Simulation summary

crystal; system; theory; remark; shortest bond length N-H [Å]; longest bond length N-H [Å]; bond length N-Si [Å]; bond length N-Zr (to the adsorbate) [Å]
β-Si3N4(0001) with 6.0 NH2 and 6.0 NH per nm²; "surface N atom (bonded to 2 H and Si, and to Zr of the adsorbate; 0.1 Å above the adsorbate-free surface's top heavy atom) beside the adsorbed product of the step N-Zr(NMe2)3* + NH3 → N-Zr(NH2)(NMe2)2* + HNMe2 (earlier: Zr(NMe2)4 binds at N-H and loses NMe2 as HNMe2), coverage 0.67 per nm²"; r2SCAN+rVV10; the product may have lower forms; 1.01; 1.02; 1.76; 2.59